compound, case, theory, remark, IP [eV]
Mo4S6TeSe, two-dimensional structure, DFT-HSE06, doubtful, 6.20